Within HISS, a substitutional Y impurity at the Mo site in A15 Mo₃Ge in Pm-3n, No. 223 (1-in-24 replacement) is found to have an electronic density of states near the Fermi level (within about 0.4 eV) of 0.377 states/eV per atom. a (1 0 0)-oriented CuNiO₂ surface in C2/m, No. 12 (4.8 Å thick layer) was studied in r²SCAN+rVV10 (remark: doubtful), where its E_surf equals 0.98 J/m^2. AuGa in Pnma, No. 62 was studied in DFT-HSE06, where its electronic density of states near the Fermi level (within about 0.2 eV) equals 0.187 states/eV per atom. Within LMBJ, MgCd4ZnTe6 in P3m1 is found to have a calculated largest spacing between adjacent energy levels near the Fermi level of 1.908 eV and a calculated highest occupied to lowest unoccupied eigenvalue gap of 1.908 eV. Within DFT-PBEsol, Cu₂CdSiS₃Te in Cm, No. 8 is found to have a calculated largest spacing between adjacent energy levels near the Fermi level of 0.676 eV and a calculated highest occupied to lowest unoccupied eigenvalue gap of 0.676 eV. A (001) slab of Ba₂Sr₂Zn (≈13-Å-thick layer with the outermost Sr substituted by Ca, indices in the ordered crystal's lattice basis) was studied in HSE12s, where its vacuum work function equals 2.76 eV. Within DFT-HSE06, a (1 1 0)-oriented KAuC₂ surface in P4/mmm, No. 123 (12.0 Å thick layer) is found to have a mean nearest-neighbour distance of 1.885 angstrom, a film thickness measured between the outermost atomic centers of 9.195 angstrom and a smallest interatomic separation of 1.235 angstrom. A substitutional Sb impurity at the Sn site in SnGe₁₁ in Cm, No. 8 (1-in-4 replacement) was studied in DFT-PBEsol, where its electronic density of states near the Fermi level (within about 0.4 eV) equals 0.149 states/eV per atom. The (110) surface of LiTaRuSi in F-43m (6.4 Å film) was studied in PBEsol+DMFT, where its largest lasting magnetic moment of any d shell in the paramagnetic regime equals 0.104 μ_B, its largest equal-time local magnetic moment of any d shell equals 1.474 μ_B and its quasiparticle mass enhancement 1/Z equals 1.042. Within DFT-PBEsol, a substitutional Ag impurity at the Pt site (11-fold site) in Pt₇ZnSi₂ in I4/mmm, No. 139 (1-in-21 replacement) (remark: doubtful: it relaxed to a cell whose proportions differ from the given one's by over 8%) is found to have an energy of substitution of 0.71 eV. Pt2SeS in P4/mmm was studied in BEEF-vdW, where its bulk modulus B0 equals 123 GPa. A substitutional Re impurity at the Zn site in monoclinic ZnMoO₄ (1-in-4 replacement) was studied in DSH, where its calculated highest occupied to lowest unoccupied eigenvalue gap equals 1.816 eV and its total spin moment ms of the cell equals 1 μ_B. Within vdW-DF3-opt1, a (1 1 0)-oriented SrCuGe surface in I4₁md, No. 109 (7.6 Å thick layer) (remark: doubtful: it includes the strain energy of another functional's geometry) is found to have an E_surf of 0.96 J/m^2. Within DFT-r2SCAN, a (1 0 0)-oriented TiNbO₄ surface in Pmma, No. 51 (3.9 Å thick layer) is found to have a magnetization M of 0.17 μB/atom. Within MS-PBEl, Sc₁₂GaAl₃ in P4/mmm, No. 123 is found to have an electronic density of states near the Fermi level (within about 0.4 eV) of 1.253 states/eV per atom. Within r²SCAN+SOC, a neutral Hf monovacancy in HfTi₃Si₄ in Pmc2₁, No. 26 (supercell size: 32 atoms, reference: pure elements) (remark: doubtful: it includes the strain energy of another functional's geometry) is found to have a ΔEf of 3.52 eV.